First-principles data

Compound, Space group, Case, Method, Result, measured
Cu2ZnGeSe4, Fmm2, -, HSE, calculated energy gap 0.86 eV, Cu2ZnGeSe4 (tetragonal): band gap 1.63 eV
LiH₂SeI, No. 51, "Sb-for-Se substitution (Sb_Se), 1/8 substitution", GGA-PBEsol, M_tot per cell 1 μ_B, -
clinopyroxene MgGeO3, C2/c, "Sc substituting for Mg (site 2 of 2), 1 in 8", PET-MAD-S 1.6 (machine-learned potential), substitution energy E_sub -1.37 eV, -
Ca₂ScO₃, -, "(001) slab, t_film ≈ 10 Å, surface ∥ parent {110}_cubic, outermost Ca → Mg", r²SCAN, calculated energy gap 0.00 eV, -